Simulation summary

We ran r²SCAN+U+rVV10 on Co2CrBr6 (Pnnm) and found that its computed E_g is 1.00 eV.
When Ca2Zn2TiN4 (C2/m) is calculated with HSE06, the computed E_g is 1.60 eV.
Experiment gives MgTe (P63mc) a band gap of 3.49 eV (β, wurtzite, direct). When wurtzite magnesium telluride (P6_3mc) is calculated with G0W0 with spin-orbit coupling, the computed E_g is 3.82 eV.
When AlMoO3 (R-3) is calculated with HSE06, the computed E_g is 3.00 eV.
We ran PBE on chalcopyrite BeSiP2 and found that its computed E_g is 1.20 eV.
We ran DD-r²SCANH on α-spodumene (LiAlSi2O6) and found that its computed E_g is 9.84 eV.
We ran r²SCAN+U on CuFeF5 (C2) and found that its computed E_g is 0.71 eV.
We ran HSEsol on CsLiHgCl4 (I222) and found that its computed E_g is 4.51 eV.
We ran HSE06 on BiTeF (P6_3mc) and found that its computed E_g is 1.64 eV.
We ran an optimally tuned hybrid with spin-orbit coupling on Ba2CdH6 (P-3m1) and found that its computed E_g is 2.92 eV.
We ran HSE06 on ReSeI (I-4m2) and found that its computed E_g is 0.66 eV.
In the lab, RhAsS (phase not stated) shows a band gap of 1.2 eV. We ran G0W0 with spin-orbit coupling on RhAsS (Pmn2_1) and found that its computed E_g is 0.73 eV.
When CsCrS2 (Immm) is calculated with r²SCAN+rVV10, the computed E_g is 0.64 eV.
When RaIrF6 (R-3) is calculated with r2SCAN, the computed E_g is 0.58 eV.
When Ta5Al3B (P63/mcm) is calculated with r2SCAN, the computed E_g is 0.00 eV.
When LuHf2TaO8 (P2) is calculated with HSE06, the computed E_g is 5.93 eV.
Measurements on CrTe (P63/mmc) find a band gap of 0 eV (B8_1 (NiAs type), metallic, no gap). When NiAs-type chromium monotelluride is calculated with r²SCAN+rVV10, the computed E_g is 0.00 eV.
When TlZnVO4 (R3) is calculated with HSE06, the computed E_g is 4.61 eV.
When ordered Mg0.5Zn0.5S (I-42d) is calculated with HSE06, the computed E_g is 3.95 eV.
We ran HSE06 on Ba3SnSe3Cl2 (P6_3/mcm) and found that its computed E_g is 1.98 eV.
We ran r2SCAN on SrHgBi (P-6m2) and found that its computed E_g is 0.00 eV.
When Cs2PbMnF6 (P6_3/mmc) is calculated with r²SCAN+U, the computed E_g is 3.76 eV.
Measurements on AgInO2 (R-3m) find a band gap of 1.92 eV (α, delafossite). We ran HSE06 on delafossite silver indium oxide (R-3m) and found that its computed E_g is 1.64 eV.
When LuO(NO3) (Aem2) is calculated with HSE06, the computed E_g is 4.51 eV.